* Fe4PdNi7 (space group P-1), neutral Ni-on-Fe antisite (next to 3 Fe, 8 Ni and 1 Pd), 24-atom cell: DFT-r2SCAN average DOS within approximately ±0.4 eV of the Fermi level 0.791 states/eV per atom, near-EF spin polarization -64.94 %, total spin moment ms of the cell 32.48 μ_B, maximum atom-resolved spin moment 3.145 μ_B